Simulation summary

Q: What does GGA-PBEsol give for P substituting for S in Pb2SSe (R-3m) (25% P) (remark: doubtful)?
A: The total magnetic moment per cell is 0.000 Bohr magnetons and the highest spin magnetic moment among all atomic sites is 0.000 Bohr magnetons.

Q: What does r²SCAN+rVV10 give for the (100) monoclinic intermetallic AgPt3Au2 surface (C2, #5) (thickness t = 9.3 Å)?
A: The vacuum work function is 5.53 eV.

Q: What does PBE+D3 give for tetragonal Ga2S2Te (I41md, #109)?
A: The calculated widest gap in the density of states around EF is 2.042 eV and the calculated electronic gap between occupied and empty levels is 2.042 eV.

Q: What does GGA-PBE give for a neutral vacant Te site (VTe) (5-fold site) in monoclinic cesium telluride Cs2Te3 (Cc, #9) (supercell of 30 atoms)?
A: The average outward displacement of the defect's nearest neighbors is 0.326 angstrom and the displacement d_max of the most displaced host atom is 0.940 angstrom.

Q: What does r²SCAN give for a (001) surface slab of intermetallic CoAl2 (approximately 8 Å thick) (remark: doubtful)?
A: The density of states within about 0.2 eV of the Fermi energy is 1.053 states/eV per atom.

Task: estimate the GGA-PBE result for I replacing Se (ISe) (6-fold site) in a sheet of As2Bi2Sb2Se2Te7 (substituted fraction x = 1/4).
Answer: substitution energy 0.25 eV

Task: estimate the GGA-PBE result for the (101) tetragonal copper oxide CuO surface (P42/mmc, #131) (thickness t = 10.0 Å) (remark: doubtful: it includes the strain energy of another functional's geometry).
Answer: surface energy γ 0.54 J/m²

Q: What does optB88-vdW give for orthorhombic Br2F2Ti (Cmmm, #65)?
A: The mean atomic volume is 24.6 Å3/atom.

Task: estimate the GGA-PBEsol result for monoclinic AsCs2H4O8P (Pm, #6) (remark: doubtful).
Answer: hole conductivity effective mass (directional harmonic mean) 6.325 mₑ

Q: What does PBE+D3(BJ) give for a 2D sheet of monoclinic S2Se2SnZr (P2/m, #10) (2-layer stack)?
A: The average distance from each atom to its closest neighbor is 2.607 angstrom, the height difference Δz between the highest and lowest atoms is 9.190 angstrom and the average interlayer spacing is 5.939 angstrom.

Task: estimate the PET-OMAD-S (machine-learned potential) result for monoclinic Ge6Pb2Si3Sn (Cm, #8).
Answer: compression modulus 56 GPa

Q: What does LDA give for the (100) monoclinic intermetallic Fe2Ni3 surface (C2/m, #12) (thickness t = 3.6 Å)?
A: The density of states within about 0.2 eV of the Fermi energy is 1.302 states/eV per atom, the spin polarisation near the Fermi level is -72.96 % and the highest spin magnetic moment among all atomic sites is 2.910 Bohr magnetons.

Q: What does vdW-DF2 give for a neutral P vacancy (next to 3 Al and 1 In) in InAl2P2As (P3m1) (24-atom cell) (remark: doubtful: the moment doesn't fit the electron count, so bands are partly filled on this k-mesh)?
A: The total magnetic moment per cell is 0.778 Bohr magnetons and the highest spin magnetic moment among all atomic sites is 0.159 Bohr magnetons.

Q: What does r²SCAN give for trigonal intermetallic AuCuSnBi (P3m1, #156)?
A: The E_f is 0.00 eV/atom.

Q: What does rev-vdW-DF2 give for the neutral Te self-interstitial (Te_i) in trigonal MoSe7TeW3 (P3m1, #156) (supercell of 36 atoms) (remark: doubtful: the cells may differ in a second way, such as a distortion that only some of them made, so their differences needn't come from the stated change)?
A: The displacement d_max of the most displaced host atom is 1.866 angstrom.

Task: estimate the GGA-PBEsol result for quasi-skutterudite Ca3Rh4Sn13 (remark: doubtful: it includes the strain energy of another functional's geometry).
Answer: E_f -0.46 eV/atom

Task: estimate the r²SCAN result for neutral Ge on the Si site (GeSi) (site 3 of 3) in monoclinic GeSi3Ti4 (P2/m, #10) (supercell size: 32 atoms, reference: pure elements).
Answer: defect formation enthalpy ΔHf 0.15 eV

Q: What does MACE-MPA-0 (machine-learned potential) give for the (11-20) surface of InAlAsSb (P3m1) (13.0 Å film)?
A: The surface energy γ is 0.45 J/m².

Task: estimate the PBE0@PBE result for a 2D sheet of monoclinic Bi4SeTe5 (Pm, #6) (2-layer stack) (remark: doubtful).
Answer: IP 5.70 eV

Q: What does GGA-PBE give for the (100) tetragonal hafnium oxide HfO2 surface (P42/nmc, #137) (thickness t = 8.9 Å)?
A: The conduction band minimum below the vacuum level is 1.68 eV.
When HfO2 (phase not stated) is measured, the electron affinity is 2.5 eV.

Q: What does r²SCAN+SOC give for a neutral Ti vacancy in HfZrTiN3 (P3m1) (24-atom cell)?
A: The density of states within about 0.4 eV of the Fermi energy is 0.285 states/eV per atom.

Task: estimate the GGA-PBE result for CHf2Sn MAX phase (remark: doubtful).
Answer: density of states within about 0.4 eV of the Fermi energy 0.312 states/eV per atom

Q: What does PBEsol+D3(BJ) give for wurtzite HgS (P63mc, #186)?
A: The calculated VBM–CBM gap is 0.00 eV.
Experiment gives HgS (red HgS, P3121) a band gap of 2.1 eV.

Q: What does PBE+D3(BJ) give for a neutral H interstitial (H_i) in rhombohedral GaInSSe (R3m, #160) (supercell size: 28 atoms, reference: pure elements)?
A: The defect formation enthalpy ΔHf is 1.32 eV.

Q: What does revPBE+SOC give for TiNb (Cmmm)?
A: The density of states within about 0.2 eV of the Fermi energy is 1.713 states/eV per atom and the Fermi velocity averaged over the Fermi surface is 3.542 10⁵ m/s.

Task: estimate the PBE+D3(BJ) result for a 2D sheet of hexagonal platinum oxide PtO2 (P63mc, #186) (1-layer).
Answer: energy of cleavage 0.45 J/m²

Q: What does GGA-PBE give for the (010) orthorhombic intermetallic PdAg2ZnAl4 surface (Amm2, #38) (thickness t = 4.5 Å) (remark: doubtful: it includes the strain energy of another functional's geometry)?
A: The surface energy γ is 1.02 J/m².

Q: What does PW91 give for a sheet of BAs (P3m1) (1 layer)?
A: The electron band mass is 0.16 mₑ.

Task: estimate the r²SCAN result for orthorhombic magnesium aluminum boride MgAlB4 (Immm, #71).
Answer: E_f -0.16 eV/atom

Q: What does PBE+D3(BJ) give for monoclinic Mo2S2SeTe (Pm, #6)?
A: The average interlayer spacing is 6.430 angstrom.

Task: estimate the PBE+D3(BJ) result for neutral In on the S site (InS) in trigonal In4SSe3 (P3m1, #156) (supercell of 32 atoms) (remark: doubtful).
Answer: total magnetic moment per cell 0.056 Bohr magnetons and highest spin magnetic moment among all atomic sites 0.008 Bohr magnetons

Q: What does LDA give for the (010) orthorhombic intermetallic TaW2Mo surface (Cmm2, #35) (thickness t = 11.3 Å)?
A: The vacuum work function is 4.99 eV.